Within r2SCAN+rVV10, monoclinic LaNa₂S₄Sb [C2, No. 5] is found to have a theoretical band gap of 1.63 eV.

Be2ScTaO6 [R-3] (temperature: 300) was studied in r2SCAN, where its lattice thermal conductivity along the most conductive direction at room temperature (BTE, r2SCAN) equals 13.40 W/mK, its mean κ_lat at room temperature with no phonon–isotope scattering (r2SCAN phonon BTE) equals 12.62 W/mK, its r2SCAN BTE 4ph share of heat-carrying phonon scattering at room temperature equals 3.4 %, its Λ at κ_cum/κL = 0.5 (r2SCAN phonon BTE, 300 K) equals 83.2 nm, its BTE-calculated LTC along the a axis at room temperature using r2SCAN equals 13.40 W/mK and its κL along b at room temperature (r2SCAN, phonon BTE) equals 13.40 W/mK.

Within r2SCAN, orthorhombic PbS₄Sb₂ [Pnma, No. 62] is found to have an enthalpy of formation of -0.36 eV per atom.

Within r2SCAN, hexagonal GeNSc₂ [P6₃/mmc, No. 194] is found to have a root-mean-square band velocity at EF of 6.01 10⁵ m/s, a plasma frequency along the a axis of 4.78 eV, a plasma frequency along the b axis of 4.78 eV, a plasma frequency ωp along c of 1.82 eV and a maximum-to-minimum plasma frequency ratio of 2.63.

cubic V₃W [Pm-3n, No. 223] was studied in r2SCAN, where its mean atomic volume equals 14.2 A^3/atom.

Within Boltzmann equation in PET-MAD, on a structure that the potential relaxed and DFT didn't, BaCu2SiTe4 [P3121] (temperature: 300) is found to have an average lattice thermal conductivity at room temperature from the Boltzmann transport equation with a machine-learned potential of 1.11 W/mK, a κL along the highest-κL direction (BTE, MLIP, 300 K) of 1.17 W/mK, a smallest principal value of the MLIP-based BTE lattice thermal conductivity tensor at room temperature of 1.08 W/mK, a κL anisotropy (max/min) at room temperature from the phonon BTE with an ML potential of 1.08, a mean phonon thermal conductivity κph at room temperature for isotopically pure material (Boltzmann transport, machine-learned force field) of 1.13 W/mK and a mean relative phonon linewidth at room temperature (BTE, machine-learning potential) of 2.42 %.

cubic CsN₂V [Fd-3m, No. 227] was studied in r2SCAN, where its net magnetization equals 0.00 μB/atom.

Within HSE06, tetragonal Al₂BeO₆Si [P4₂/nmc, No. 137] (temperature: 300) is found to have a largest eigenvalue of the κl tensor at room temperature (HSE06 + BTE) of 44.29 W/mK, a directionally averaged lattice thermal conductivity κL of the isotopically pure crystal at room temperature from the HSE06 phonon BTE of 37.90 W/mK, a four-phonon scattering fraction for heat-carrying phonons at room temperature (BTE, HSE06) of 2.0 %, a cutoff MFP giving half of the total lattice thermal conductivity at room temperature by the BTE with the HSE06 hybrid functional of 89.0 nm, an aa component of the lattice thermal conductivity tensor at room temperature (phonon Boltzmann equation, DFT-HSE06) of 44.29 W/mK and a HSE06-BTE κl ∥ b at room temperature of 44.29 W/mK.

monoclinic AgGaP₄SiSn [Pc, No. 7] was studied in r2SCAN, where its ρ equals 4.35 g/cm^3, its energy relative to the most stable decomposition products equals 29 meV atom⁻¹ and its cohesive energy of the solid equals 3.60 eV per atom.

Within rev-vdW-DF2, ZnIn2SnAs4 [I-42m] is found to have a theoretical band gap of 0.00 eV.

rhombohedral Ga₂HgSe₂Si₆ [R-3m, No. 166] was studied in r2SCAN+rVV10, where its G equals 25 GPa and its E equals 63 GPa.

Within r2SCAN+rVV10, trigonal Cu₃Se₄ [P-3m1, No. 164] is found to have a mean atomic volume of 20.0 A^3/atom.